Relaxed structures from a DFT study of the reaction SiMe3(NHSiMe3) → SiMe3* + NHSiMe3* (dissociative adsorption) on bare Si(100), with buckled dimers (p(2×2))

They can include metastable forms, forms that only their symmetry keeps from distorting, and reference structures, such as a clean host or a free molecule. Many lattices were held, and may come from another functional. Learned potentials proposed many of the starting structures, and made any amorphous part.

A slab (6 C, 35 H, 1 N and 58 Si atoms), relaxed in r2SCAN+rVV10 with the first 32 atoms held:
100
Lattice="10.8715 0 0 0 10.8715 0 0 0 27.5" pbc="T T F"
H 0.814 0.798 6.007
H 6.227 0.815 6
H 1.92 1.904 6.007
H 7.338 1.927 6
H 3.515 3.532 6.007
H 8.969 3.509 6
H 4.622 4.638 6.007
H 10.08 4.62 6
H 6.25 6.233 6.007
H 0.791 6.251 6
H 7.356 7.339 6.007
H 1.903 7.362 6
H 3.533 8.945 6
H 8.951 8.968 6.007
H 4.644 10.056 6
H 10.057 10.074 6.007
Si 0 0 6.928
Si 5.436 0 6.928
Si 2.718 2.718 6.928
Si 8.154 2.718 6.928
Si 0 5.436 6.928
Si 5.436 5.436 6.928
Si 2.718 8.154 6.928
Si 8.154 8.154 6.928
Si 4.077 1.359 8.287
Si 9.513 1.359 8.287
Si 1.359 4.077 8.287
Si 6.795 4.077 8.287
Si 4.077 6.795 8.287
Si 9.513 6.795 8.287
Si 1.359 9.513 8.287
Si 6.795 9.513 8.287
Si 8.146 0.012 9.645
Si 5.479 2.68 9.645
Si 10.822 2.763 9.639
Si 2.712 5.446 9.645
Si 8.169 5.42 9.641
Si 0.04 8.112 9.642
Si 5.392 8.195 9.636
Si 2.726 10.863 9.642
Si 1.333 1.383 10.895
Si 4.112 4.075 10.914
Si 6.777 6.814 10.888
Si 9.531 9.493 10.91
Si 6.821 1.347 11.094
Si 9.489 4.089 11.103
Si 1.372 6.769 11.089
Si 4.057 9.529 11.087
Si 0.006 -0.001 12.235
Si 2.714 2.729 12.206
Si 5.48 5.427 12.237
Si 8.166 8.13 12.209
Si 5.438 0 12.483
Si 8.146 2.717 12.524
Si 10.859 5.443 12.501
Si 2.711 8.153 12.487
Si 4.057 1.495 13.713
Si 1.348 3.931 13.739
Si 4.203 6.775 13.721
Si 9.44 6.902 13.733
Si 6.837 9.392 13.718
Si 9.671 1.363 13.77
Si 6.679 4.121 13.78
Si 1.206 9.489 13.764
Si 2.015 0.678 14.469
Si 3.408 4.719 14.462
Si 8.895 10.165 14.498
Si 7.729 5.859 14.994
Si 5.999 7.598 15.01
Si 4.966 3.156 15.133
Si 0.472 2.271 15.198
Si 10.419 8.543 15.179
H 3.653 10.041 16.18
H 7.486 2.373 16.315
H 5.22 10.83 16.435
N 8.372 5.436 16.543
H 9.135 6.061 16.792
H 9.136 2.219 16.949
C 4.514 10.108 16.856
H 3.04 7.34 17.135
Si 5.268 8.408 17.096
C 8.113 2.516 17.201
Si 8.064 4.278 17.819
H 4.246 6.226 17.795
C 3.936 7.272 17.762
H 7.467 9.275 17.845
H 4.155 10.508 17.811
H 5.589 4.386 17.927
H 7.737 1.837 17.975
C 6.754 8.538 18.23
H 7.282 7.585 18.317
H 10.414 4.357 18.598
C 6.407 4.563 18.633
H 3.651 7.569 18.778
H 6.306 5.574 19.035
C 9.438 4.557 19.052
H 6.45 8.858 19.232
H 9.442 5.584 19.43
H 6.273 3.858 19.461
H 9.331 3.89 19.913
